Computed values

## Zr5Cu2Al (I4/mmm), (100) surface, 10.7 Å slab
DFT-PBEsol results
DOS within ~0.2 eV of EF: 1.053 states/eV per atom